Computed values

Compound, Symmetry, Method, n-type doping limit below the CBM [eV]
beta-CuSCN, P6₃mc, "the study of doping limits (r2SCAN, against HSE06's band edges)", 1.96
SnSe, Pnma, "the study of doping limits (r2SCAN+rVV10, against HSE06's band edges)", 0.16